Simulation summary

Within r2SCAN, a defect pair of a carbon dopant on an oxygen site and a gallium dopant on a hafnium site in HfZrO4 (Pc) (polar orthorhombic phase, Hf and Zr in alternate (001) planes, charge +1, at a 4-fold site of O, C1 symmetry, atom: the defect's C, with 2 O, 1 Ga and 2 Zr as neighbours) is found to have a largest principal self-force constant with all other atoms frozen of 30.8 eV/Å², a second-largest eigenvalue of the single-atom Hessian (all other atoms frozen) of 20.7 eV/Å² and an on-site force constant along the softest direction (all other atoms fixed) of 15.3 eV/Å².
Within r2SCAN, Al on Y's site in cubic Y2O3 (Ia-3) (charge +1, C1 but nearly C2 symmetry, atom: the defect's Al, with 4 O as neighbours) is found to have a largest principal self-force constant with all other atoms frozen of 19.0 eV/Å², a second-largest eigenvalue of the single-atom Hessian (all other atoms frozen) of 16.3 eV/Å² and an on-site force constant along the softest direction (all other atoms fixed) of 15.5 eV/Å².
Within r2SCAN, a defect pair of aluminum on a lattice site and hydrogen at an interstitial site in diamond-cubic Ge (Fd-3m) (at the measured lattice, charge 0, Cs symmetry, atom: the defect's H, with 1 Ge and 1 Al as neighbours) (remark: the cell may be too small) is found to have a largest principal self-force constant with all other atoms frozen of 16.4 eV/Å², a second-largest eigenvalue of the single-atom Hessian (all other atoms frozen) of 1.37 eV/Å², an on-site force constant along the softest direction (all other atoms fixed) of 0.37 eV/Å² and a harmonic zero-point energy difference (H minus D) of 54 meV.
Within r2SCAN, a defect pair of a nitrogen dopant on a phosphorus site and an oxygen dopant on a phosphorus site in zinc-blende InP (F-43m) (charge -1, C1 but nearly Cs symmetry, atom: the defect's N, with 4 In as neighbours) is found to have a largest principal self-force constant with all other atoms frozen of 11.4 eV/Å², a second-largest eigenvalue of the single-atom Hessian (all other atoms frozen) of 10.5 eV/Å² and an on-site force constant along the softest direction (all other atoms fixed) of 6.18 eV/Å².
A defect pair of a missing indium atom and hydrogen at an interstitial site in CuAu-type InGaAs2 (In and Ga in alternate (001) planes (the real alloy is mostly random), charge -2, Cs symmetry, atom: the defect's H, with 1 As as neighbours) was studied in r2SCAN, where its largest principal self-force constant with all other atoms frozen equals 17.0 eV/Å², its second-largest eigenvalue of the single-atom Hessian (all other atoms frozen) equals 1.22 eV/Å², its on-site force constant along the softest direction (all other atoms fixed) equals 0.90 eV/Å² and its harmonic zero-point energy difference (H minus D) equals 58 meV.
Within r2SCAN, a defect pair of antisite carbon on the silicon sublattice and a nitrogen dopant on a carbon site in beta-SiC (3C polytype, charge 0, C3v symmetry, atom: the defect's C, with 3 C as neighbours) is found to have a largest principal self-force constant with all other atoms frozen of 27.1 eV/Å², a second-largest eigenvalue of the single-atom Hessian (all other atoms frozen) of 26.9 eV/Å² and an on-site force constant along the softest direction (all other atoms fixed) of 10.6 eV/Å².
Within r2SCAN, Sn on Si's site next to interstitial Li in diamond cubic Si (Fd-3m) (charge +1, C2v symmetry, atom: the defect's Li, with 9 Si and 1 Sn as neighbours) is found to have a largest principal self-force constant with all other atoms frozen of 4.29 eV/Å², a second-largest eigenvalue of the single-atom Hessian (all other atoms frozen) of 3.89 eV/Å² and an on-site force constant along the softest direction (all other atoms fixed) of 3.68 eV/Å².
A defect pair of a cadmium dopant on a gallium site and an oxygen dopant on a phosphorus site in zinc-blende GaP (F-43m) (charge 0, C3v symmetry, atom: the defect's O, with 3 Ga and 1 Cd as neighbours) was studied in r2SCAN, where its largest principal self-force constant with all other atoms frozen equals 7.05 eV/Å², its second-largest eigenvalue of the single-atom Hessian (all other atoms frozen) equals 7.04 eV/Å² and its on-site force constant along the softest direction (all other atoms fixed) equals 4.93 eV/Å².
Within r2SCAN, a defect pair of a boron dopant on a magnesium site and a lithium dopant on a magnesium site in rock-salt MgO (charge 0, Cs symmetry, atom: the defect's B, with 3 O, 2 Mg and 1 Li as neighbours) is found to have a largest principal self-force constant with all other atoms frozen of 45.5 eV/Å², a second-largest eigenvalue of the single-atom Hessian (all other atoms frozen) of 36.6 eV/Å² and an on-site force constant along the softest direction (all other atoms fixed) of 16.5 eV/Å².
A defect pair of a fluorine dopant on an oxygen site and a silicon dopant on a germanium site in α-quartz GeO2 (charge +1, C1 symmetry, atom: the defect's Si, with 1 F and 3 O as neighbours) was studied in r2SCAN, where its largest principal self-force constant with all other atoms frozen equals 49.7 eV/Å², its second-largest eigenvalue of the single-atom Hessian (all other atoms frozen) equals 47.2 eV/Å² and its on-site force constant along the softest direction (all other atoms fixed) equals 45.7 eV/Å².